Computed values

As on Ta's site in Ta3N5 [Cmcm] (site 8f at 0 0.13 0.56, in equilibrium with the phases into which the crystal would decompose) was studied in r2SCAN with HSE06 band edges (remark: further charges may be stable), where its defect formation energy ΔH$_{D}$,q (q = +4, E$_{F}$ = E$_{V}$) equals 1.38 eV, its defect formation energy ΔH$_{D}$,q (q = +3, E$_{F}$ = E$_{V}$) equals 2.14 eV, its defect formation energy ΔH$_{D}$,q (q = +2, E$_{F}$ = E$_{V}$) equals 3.53 eV, its defect formation energy ΔH$_{D}$,q (q = 0, E$_{F}$ = E$_{V}$) equals 4.13 eV, its defect formation energy ΔH$_{D}$,q (q = -1, E$_{F}$ = E$_{V}$) equals 6.04 eV and its defect formation energy ΔH$_{D}$,q (q = -2, E$_{F}$ = E$_{V}$) equals 7.74 eV. Interstitial Mg in CaMgSi [Pnma] (in the growth that favours it most) was studied in r2SCAN with HSE06 band edges (remark: further charges may be stable), where its defect formation energy ΔH$_{D}$,q (q = +2, E$_{F}$ = E$_{V}$) equals 2.41 eV, its defect formation energy ΔH$_{D}$,q (q = +1, E$_{F}$ = E$_{V}$) equals 2.65 eV and its defect formation energy ΔH$_{D}$,q (q = 0, E$_{F}$ = E$_{V}$) equals 2.93 eV. A native Se interstitial (Se$_\text{i}$) in monoclinic HgCd$_{2}$Se$_{3}$ [#9] (optimal growth conditions for forming the defect) was studied in r2SCAN+rVV10 with HSE06 band edges, where its defect formation energy ΔH$_{D}$,q (q = +2, E$_{F}$ = E$_{V}$) equals 0.93 eV, its defect formation energy ΔH$_{D}$,q (q = +1, E$_{F}$ = E$_{V}$) equals 1.14 eV and its defect formation energy ΔH$_{D}$,q (q = 0, E$_{F}$ = E$_{V}$) equals 1.54 eV. Within r2SCAN with HSE06 band edges, interstitial H in Sr2Sc2(B2O5)(BO3)2 [P-1] (in the growth that favours it most) is found to have a defect formation energy ΔH$_{D}$,q (q = +1, E$_{F}$ = E$_{V}$) of -2.11 eV and a defect formation energy ΔH$_{D}$,q (q = -1, E$_{F}$ = E$_{V}$) of 5.31 eV. Substitutional F on the S site (F$_\text{S}$) in hexagonal La$_{3}$CuGeS$_{7}$ [#173] (6c site (0.11, 0.59, 0.73), most favorable growth conditions for this defect) was studied in r2SCAN with HSE06 band edges, where its defect formation energy ΔH$_{D}$,q (q = +1, E$_{F}$ = E$_{V}$) equals 0.04 eV and its defect formation energy ΔH$_{D}$,q (q = -1, E$_{F}$ = E$_{V}$) equals 3.19 eV. Within r2SCAN+rVV10 with HSE06 band edges, S on O's site in C2H5NaO6P2Zn [P21/c] (site 4e at 0.43 0.08 0.14, in equilibrium with the phases into which the crystal would decompose) is found to have a defect formation energy ΔH$_{D}$,q (q = +1, E$_{F}$ = E$_{V}$) of 0.09 eV and a defect formation energy ΔH$_{D}$,q (q = 0, E$_{F}$ = E$_{V}$) of 0.94 eV. Substitutional Al on the Zn site (Al$_\text{Zn}$) in trigonal SrZn$_{2}$As$_{2}$ [#164] (optimal growth conditions for forming the defect) was studied in r2SCAN with HSE06 band edges, where its defect formation energy ΔH$_{D}$,q (q = +1, E$_{F}$ = E$_{V}$) equals -0.34 eV and its defect formation energy ΔH$_{D}$,q (q = 0, E$_{F}$ = E$_{V}$) equals 0.80 eV. Cu on the K site (Cu$_\text{K}$) in orthorhombic KCuZrS$_{3}$ [#63] (optimal growth conditions for forming the defect) was studied in r2SCAN with HSE06 band edges, where its defect formation energy ΔH$_{D}$,q (q = 0, E$_{F}$ = E$_{V}$) equals 0.45 eV.